Simulation summary

## monoclinic Mo3S2SeTe3 [Cm], free-standing 2D crystal, 1-layer
r2SCAN+rVV10+SOC results
remark: doubtful: it includes the strain energy of another functional's geometry
formation enthalpy: -0.53 eV atom⁻¹

## BaAu2SiS2Se2 [P21212]
PBEsol results
formation enthalpy: -0.80 eV atom⁻¹